First-principles data

r2SCAN gives tetragonal Co₄ScSb₂ (space group No. 136) a magnetic moment per atom of 0.88 μB/atom.
r2SCAN gives a (100)-oriented surface of tetragonal CoFeBaP₂ (space group No. 119) (5.6 Å slab) a magnetic moment per atom of 0.44 μB/atom.
HISS predicts that a (110)-oriented surface of monoclinic Ni₄Pt₂Co₃ (space group No. 12) (9.7 Å slab) (remark: doubtful: the cells may be in different spin or electronic states, so their differences needn't come from the stated change) has a magnetic moment per atom of 1.20 μB/atom.
HSE06 predicts that a (010)-oriented surface of monoclinic AlCu₂Co (space group No. 12) (5.4 Å slab) has a magnetic moment per atom of 0.49 μB/atom.
r2SCAN gives Ti5Mn4Fe (space group P4/mmm) (remark: doubtful) a magnetic moment per atom of 0.37 μB/atom.
HSE06 predicts that a (110)-oriented surface of monoclinic Co₂Fe (space group No. 12) (6.8 Å slab) has a magnetic moment per atom of 2.30 μB/atom.
BEEF-vdW predicts that the (100) surface of CeCoGe (space group P4/nmm) (4.1 Å film) has a magnetic moment per atom of 0.16 μB/atom.
r2SCAN gives a (101)-oriented surface of tetragonal Pt₃Fe₂V (space group No. 123) (10.5 Å slab) (remark: doubtful) a magnetic moment per atom of 1.30 μB/atom.